Calculated properties

Crystal & Space group & Case & Functional & Remark & Hole eff. mass (directional harmonic avg.) [m₀] \\
\hline
Ti2N2O & Cmc21, no. 36 & -1.5% equibiaxial strain in (010) & DFT-PBEsol & doubtful & 2.066 \\
ordered In0.5GaAl0.5O3 & Cm, no. 8 & under 12 GPa & PW91 & - & 3.143 \\
Li2TeO3 & Cc, no. 9 & +1% equibiaxial strain in (100) & DFT (LDA) & doubtful & 2.373 \\
h-BN & P63/mmc & +1% biaxial strain in the (0001) plane & rev-vdW-DF2 & doubtful & 0.949 \\